Pt2 Rh1 Sn2 Y3 Zn1 [Amm2, orthorhombic] by DFT (r2SCAN) → first-neighbor distance r(Rh–Zn) 2.70 angstrom, first-neighbor distance r(Rh–Sn) 2.71 angstrom, first-neighbor distance r(Pt–Zn) 2.82 angstrom, first-neighbor distance r(Y–Pt) 2.94 angstrom
Cu1 O3 Ta1 [Pnma, orthorhombic] by DFT (r2SCAN) → average Bader charge of Cu 0.80 e, average Bader charge of Ta 3.01 e, average Bader charge of O -1.27 e
Ba2 Te5 Zn1 Zr1 [Cmc2_1, orthorhombic] by r²SCAN+rVV10 → ΔE(VB1–VB2) 0.00 eV
B5 Co1 Ho1 O10 [P2_1/c, monoclinic] by r²SCAN+U → 5d orbital population per Ho atom (occupied states) 1.1, holmium 5d band centre (filled states only, valence band top at zero) -3.52 eV, 3d orbital population per Co atom (occupied states) 7.2, cobalt 3d band centre (filled states only, valence band top at zero) -2.23 eV, 2p orbital population per B atom (occupied states) 1.1, boron 2p band centre (filled states only, valence band top at zero) -5.78 eV
At1 Cl3 Mn2 [P-3m1, trigonal] by r²SCAN+U+rVV10 → CBM effective mass 1.70 m0
Hf3 Rh4 Zn1 [P4/mmm, tetragonal] by DFT (r2SCAN) → interband part of Im ε(ω) at a photon energy of 0.5 eV 53, interband part of Im ε(ω) at a photon energy of 0.75 eV 35, interband part of Im ε(ω) at a photon energy of 1 eV 22, interband part of Im ε(ω) at a photon energy of 1.25 eV 19, interband part of Im ε(ω) at a photon energy of 1.5 eV 15, interband part of Im ε(ω) at a photon energy of 2 eV 10
Br2 Pu1 Rb1 Te1 [Cmcm, orthorhombic] by r²SCAN+rVV10 → magnitude of the Pu spin magnetic moment with spin-orbit coupling 4.60 μB, total spin magnetic moment with spin-orbit coupling 4.85 μB per formula unit
AgZnNiF6 [C2/c] by r²SCAN+U → CBM effective mass 2.60 m0
Ca1 Cl8 Li2 Ru1 [P-1, triclinic] by r²SCAN+rVV10 → 4d orbital population per Ru atom (occupied states) 6.3, ruthenium 4d band centre (filled states only, valence band top at zero) -3.25 eV, 3p orbital population per Cl atom (occupied states) 5.5, chlorine 3p band centre (filled states only, valence band top at zero) -2.39 eV
Np2N [P-3m1] by DFT (r2SCAN) → magnitude of the Np spin magnetic moment with spin-orbit coupling 0.00 μB
alpha-LiAB by r²SCAN+rVV10 → CBM effective mass 0.60 m0
Cu4AuAl [C2/m] by DFT (r2SCAN) → single-crystal elastic constant C11 207 GPa, single-crystal elastic constant C12 144 GPa, single-crystal elastic constant C13 116 GPa, single-crystal elastic constant C22 175 GPa, single-crystal elastic constant C23 139 GPa, single-crystal elastic constant C33 210 GPa
Ge3 Mg1 Rh4 Y2 [P-4m2, tetragonal] by DFT (r2SCAN) → ΔE_f -0.88 eV per atom
Ba1 In12 Ir6 [R-3m, rhombohedral] by DFT (r2SCAN) → atomic volume 22.0 A^3/atom
Co1 Zn3 Zr2 [R-3m, rhombohedral] by DFT (r2SCAN) → interband part of Im ε(ω) at a photon energy of 0.5 eV 51, interband part of Im ε(ω) at a photon energy of 0.75 eV 45, interband part of Im ε(ω) at a photon energy of 1 eV 42, interband part of Im ε(ω) at a photon energy of 1.25 eV 36, interband part of Im ε(ω) at a photon energy of 1.5 eV 30, interband part of Im ε(ω) at a photon energy of 2 eV 17
As3 Ca1 Ni5 [Cmcm, orthorhombic] by DFT (r2SCAN) → first-neighbor distance r(Ni–As) 2.25 angstrom, first-neighbor distance r(Ca–As) 3.07 angstrom
B1 Co1 Nb1 [P2_1/m, monoclinic] by DFT (r2SCAN) → 4d orbital population per Nb atom (occupied states) 4.1, occupied Nb 4d band center relative to the Fermi level -3.05 eV, 3d orbital population per Co atom (occupied states) 7.8, occupied Co 3d band center relative to the Fermi level -2.35 eV, 2p orbital population per B atom (occupied states) 2.7, occupied B 2p band center relative to the Fermi level -3.59 eV
Nb1 Te4 W1 [Cm, monoclinic] by r²SCAN+rVV10 → ħω_p 2.43 eV, Fermi-surface rms average of v_F 3.95 ×10⁵ m/s, ρλ 35.2 ×10⁻¹⁶ Ω m², lowest free-carrier plasma energy 1.39 eV, ħω_p (max) 3.32 eV, figure of merit ρλ along the optimal transport axis 21.2 ×10⁻¹⁶ Ω m²
N1 O1 Sn2 Ti6 [C2/m, monoclinic] by DFT (r2SCAN) → computed band gap including spin-orbit coupling 0.00 eV
As2 Ba1 Cu1 O7 [P2_1/c, monoclinic] by DFT (r2SCAN) → effective hole mass 23° away from the [101] direction 12 m0, effective mass of holes in the b direction 14 m0
Si2 Y3 Zn4 [C2/m, monoclinic] by DFT (r2SCAN) → interband part of Im ε(ω) at a photon energy of 3 eV 12, interband part of Im ε(ω) at a photon energy of 5 eV 9.6
SrInAl [Pnma] by DFT (r2SCAN) → atomic volume 27.3 A^3/atom
Ir1 Pt7 [Fm-3m, cubic] by DFT (r2SCAN) → real part of the dielectric constant at a wavelength of 633 nm -26, imaginary part of the dielectric constant at a wavelength of 633 nm 23
Ag1 F8 K1 Pd2 [P2/m, monoclinic] by DFT (r2SCAN) → average Bader charge of K 0.90 e, average Bader charge of Ag 0.94 e, average Bader charge of Pd 1.58 e, average Bader charge of F -0.63 e
H8 N4 Na1 Y1 [Cc, monoclinic] by r²SCAN shifted to the HSE06 gap → n(0) 1.67, electronic contribution to the dielectric constant 2.80, index of refraction n for 589 nm light 1.70, birefringence Δn at long wavelengths 0.033, optical anisotropy Δn (589 nm) 0.042, Abbe number V_d 35
Fr1 Mg1 Sb1 [P4/nmm, tetragonal] by r²SCAN+rVV10 → average Bader charge of Fr 0.68 e, average Bader charge of Mg 1.54 e, average Bader charge of Sb -2.21 e
Ba2 Cu2 F7 [P-1, triclinic] by DFT (r2SCAN) → first-neighbor distance r(Cu–F) 1.94 angstrom, first-neighbor distance r(Ba–F) 2.52 angstrom
α-cobalt metal [P6_3/mmc, hexagonal] by DFT (r2SCAN) → fractional change in magnetic moment per fractional change in volume 0.51, bulk modulus −V(∂P/∂V) 231 GPa; vs experiment: bulk modulus = 191 GPa (298 K)
Fe1 Ni2 O24 P6 V3 [P1, triclinic] by r²SCAN+U shifted to the HSE06 gap → n(0) 1.90, electronic contribution to the dielectric constant 3.62, index of refraction n for 589 nm light 1.79, birefringence Δn at long wavelengths 0.055, optical anisotropy Δn (589 nm) 0.276, direct optical absorption onset E_onset at 1 μm⁻¹ 1.73 eV
Ag1 La2 [P4/mmm, tetragonal] by DFT (r2SCAN) → 5d orbital population per La atom (occupied states) 2.3, occupied La 5d band center relative to the Fermi level -1.10 eV, 4f orbital population per La atom (occupied states) 0.1, occupied La 4f band center relative to the Fermi level -0.90 eV, 4d orbital population per Ag atom (occupied states) 9.7, occupied Ag 4d band center relative to the Fermi level -5.04 eV
Fe4 Ni15 Sb1 [P4/mmm, tetragonal] by DFT (r2SCAN) → Sb-site V_zz 6.68 ×10²¹ V/m², Sb quadrupolar asymmetry parameter η_Q 0.00, Sb quadrupolar coupling magnitude 87.7 MHz, highest Sb NQR frequency 26.3 MHz
Hf4 In3 Ti1 [P4/mmm, tetragonal] by DFT (r2SCAN) → G 48.3 GPa, Young's modulus of elasticity 126 GPa, transverse contraction ratio 0.30, density 10.9 g/cm^3, bulk modulus −V(∂P/∂V) 107 GPa, A^U 1.9